Computed values

According to DFT (PBEsol), rhombohedral LaCuAs2 (R-3m, No. 166) has a free-carrier plasma energy averaged over all directions of 4.749 eV, a free-carrier plasma energy in the ab plane of 5.364 eV, an intraband plasma energy for polarisation parallel to the c axis of 3.183 eV, a ⟨ρλ⟩ (orientational average) of 14.44 10⁻¹⁶ Ω m², an ab-plane ρ × λ of 11.50 10⁻¹⁶ Ω m² and an out-of-plane (c-axis) ρλ product of 29.64 10⁻¹⁶ Ω m².

According to DFT (PBEsol), MoAl3Cu2 (P4/mmm) has a free-carrier plasma energy averaged over all directions of 6.301 eV, a free-carrier plasma energy in the ab plane of 6.138 eV, an intraband plasma energy for polarisation parallel to the c axis of 6.615 eV, a ⟨ρλ⟩ (orientational average) of 8.364 10⁻¹⁶ Ω m², an ab-plane ρ × λ of 8.678 10⁻¹⁶ Ω m² and an out-of-plane (c-axis) ρλ product of 7.800 10⁻¹⁶ Ω m².

According to r2SCAN meta-GGA, monoclinic CaZn2Ge2 (C2/m, No. 12) (remark: doubtful) has a free-carrier plasma energy averaged over all directions of 1.698 eV.

At the DFT (PBEsol) level, tetragonal NiCu2Zn3 (P4/mmm, No. 123) (remark: doubtful) shows a free-carrier plasma energy averaged over all directions of 7.497 eV and a free-carrier plasma energy in the ab plane of 7.018 eV.

According to r2SCAN meta-GGA, Cu2In (Fd-3m) has a free-carrier plasma energy averaged over all directions of 6.494 eV and a ⟨ρλ⟩ (orientational average) of 12.34 10⁻¹⁶ Ω m².

According to r2SCAN meta-GGA, L12 PdAu3 has a free-carrier plasma energy averaged over all directions of 7.274 eV, a ⟨ρλ⟩ (orientational average) of 9.964 10⁻¹⁶ Ω m² and a structural energy difference relative to the Pmm2 form of -31.59 meV/atom.

According to DFT (PBEsol), MgYIr4 (F-43m) has a free-carrier plasma energy averaged over all directions of 3.410 eV, a ⟨ρλ⟩ (orientational average) of 13.29 10⁻¹⁶ Ω m², an isotropic Poisson ratio (VRH) of 0.353, a speed of sound (longitudinal, polycrystalline) of 4.626 km s⁻¹, a transverse elastic wave velocity in the polycrystal of 2.205 km s⁻¹ and a θD^el of 287.8 K.

According to DFT (PBEsol), TiIr2In (I4/mmm) (on the lattice of HfIr2In) (remark: doubtful) has a free-carrier plasma energy averaged over all directions of 4.659 eV, a free-carrier plasma energy in the ab plane of 2.190 eV, a ⟨ρλ⟩ (orientational average) of 15.61 10⁻¹⁶ Ω m² and an ab-plane ρ × λ of 67.36 10⁻¹⁶ Ω m².

According to r2SCAN meta-GGA, tetragonal Sc2HfAg (P4/mmm, No. 123) has a free-carrier plasma energy averaged over all directions of 3.803 eV, a free-carrier plasma energy in the ab plane of 4.208 eV, an intraband plasma energy for polarisation parallel to the c axis of 2.823 eV, a ⟨ρλ⟩ (orientational average) of 12.50 10⁻¹⁶ Ω m², an ab-plane ρ × λ of 10.40 10⁻¹⁶ Ω m² and an out-of-plane (c-axis) ρλ product of 20.98 10⁻¹⁶ Ω m².

According to r2SCAN meta-GGA, tetragonal AuPd2Zn (P4/mmm, No. 123) has a free-carrier plasma energy averaged over all directions of 6.098 eV, a free-carrier plasma energy in the ab plane of 5.637 eV, an intraband plasma energy for polarisation parallel to the c axis of 6.927 eV and an out-of-plane (c-axis) ρλ product of 9.826 10⁻¹⁶ Ω m².

At the r2SCAN meta-GGA level, tetragonal Sr4IrAu (P4/mmm, No. 123) (remark: doubtful) shows a free-carrier plasma energy averaged over all directions of 1.574 eV, a free-carrier plasma energy in the ab plane of 1.605 eV, an intraband plasma energy for polarisation parallel to the c axis of 1.509 eV, a ⟨ρλ⟩ (orientational average) of 93.56 10⁻¹⁶ Ω m², an ab-plane ρ × λ of 91.74 10⁻¹⁶ Ω m² and an out-of-plane (c-axis) ρλ product of 97.43 10⁻¹⁶ Ω m².

At the DFT (PBEsol) level, tetragonal Mg3ZnAg2 (P4/mmm, No. 123) shows a free-carrier plasma energy averaged over all directions of 7.697 eV, a free-carrier plasma energy in the ab plane of 7.879 eV, an intraband plasma energy for polarisation parallel to the c axis of 7.319 eV, a ⟨ρλ⟩ (orientational average) of 10.39 10⁻¹⁶ Ω m², an ab-plane ρ × λ of 9.921 10⁻¹⁶ Ω m² and an out-of-plane (c-axis) ρλ product of 11.47 10⁻¹⁶ Ω m².